Formula, Symmetry, Theory, V/N [Å³/atom]
Co3 Ru3 Ti1 W1, P4̄m2, PBEsol, 13
Ag3VSe4, P-43m, AM05+U, 28
Al1 Ga1 Ni2 Y4, P4/mmm, r2SCAN, 21
Hf3 Y4, I4/mmm, PET-OMAD-S (machine-learned potential), 26
As1 Sb2 Se2, C2/m, r2SCAN+D3(BJ), 26
Ge1 Sb2 Te4, R3̄m, PET-OMat-S (machine-learned potential), 30
Ag1 Cl6 Fr2 Sc1, Fm3̄m, TPSS, 30
Mo1 Ta2 W4, Cm, r2SCAN, 16
Nb5Mo4Al, P4/mmm, PBEsol, 16
Ta2Mo2C3, C2/m, PBEsol, 12
Co1 Ge2, C2/m, PBEsol, 14
Mg3NiPd2Ga3, P-62m, r2SCAN-L, 16